Relaxed structures from a DFT study of a free-standing 0.44 nm thick (101) film of Al3Zr (I4/mmm); D023 structure, 9 atomic layers, both faces Al-terminated and cut 0.49 Å above the next Al layer

They can include metastable forms, forms that only their symmetry keeps from distorting, and reference structures, such as a clean host or a free molecule. Many lattices were held, and may come from another functional.

A film (7 Al and 2 Zr atoms), relaxed in PBEsol:
9
Lattice="3.998 0 0 1.999 8.8363 0 0 0 18.9" pbc="T T F"
Al 3.998 0.737 7.708
Al 1.999 2.598 8.335
Al 3.998 4.527 8.466
Zr 1.999 6.791 8.541
Al 1.999 0 9.45
Zr 3.998 2.046 10.359
Al 1.999 4.309 10.434
Al 3.998 6.239 10.565
Al 1.999 8.1 11.192

A film (7 Al and 2 Zr atoms), relaxed in r2SCAN:
9
Lattice="3.998 0 0 1.999 8.8363 0 0 0 18.9" pbc="T T F"
Al 3.998 0.744 7.742
Al 1.999 2.591 8.354
Al 3.998 4.504 8.486
Zr 1.999 6.766 8.491
Al 1.999 0 9.45
Zr 3.998 2.07 10.409
Al 1.999 4.332 10.414
Al 3.998 6.245 10.546
Al 1.999 8.093 11.158

A film (7 Al and 2 Zr atoms, net moment 0.7 μB), relaxed in r2SCAN:
9
Lattice="3.998 0 0 1.999 8.8363 0 0 0 18.9" pbc="T T F"
Al 3.998 0.745 7.742
Al 1.999 2.592 8.354
Al 3.998 4.504 8.484
Zr 1.999 6.768 8.493
Al 1.999 0 9.45
Zr 3.998 2.069 10.407
Al 1.999 4.332 10.416
Al 3.998 6.245 10.546
Al 1.999 8.091 11.158
